Simulation summary

compound & space group & system & method & result \\
\hline
tetragonal LuTiGe & P4/nmm & - & MACE-MPA-0 (machine-learned potential) & V/N 19.8 Å³/atom \\
cubic Ce$_3$SnO$_8$ & Pm$\bar{3}$m & - & r2SCAN+rVV10 & heat of formation -3.22 eV atom⁻¹ \\
trigonal Mg$_3$STe$_2$ & P$\bar{3}$m1 & -1% biaxial strain in the (10-10) plane & PBEsol & energy difference ΔE with respect to the unstrained lattice 1.657 meV/atom; average in-plane normal stress (+ tensile, − compressive) -1.180 GPa \\
hexagonal TiSiC$_2$ & P6$_3$mc & - & MS-PBEl & heat of formation -0.12 eV atom⁻¹ \\